Computed values

MnFeO2 (space group C2/m) / r2SCAN+U / shear modulus: 55 GPa / Young's modulus: 148 GPa
BiGa3O6 (space group P-3), non-spin-polarized / r2SCAN+rVV10 / density: 7.00 g/cm³ / cohesive energy: 4.76 eV/atom
PtHg (space group C2/m), (110) surface / r²SCAN / work function: 4.61 eV
ZrAg4As3 (space group Pm) / r2SCAN+rVV10 / energy of formation: -0.33 eV/atom
AuGaHfO3 (space group R-3) / r²SCAN / calculated least direct gap: 1.89 eV
Cs5KAsI3 (space group P21/c) / r2SCAN+rVV10 / energy of formation: -1.23 eV/atom
B3P3N8 (space group P-4) / HSE06 / calculated least direct gap: 3.27 eV / density: 3.57 g/cm³ / energy above competing phases: 282 meV/atom
zincblende GaAs (space group F-43m) / HSE06 / energy given off on taking up O2: 5.32 eV per molecule / mass that the first step takes up as O2: 16.6 %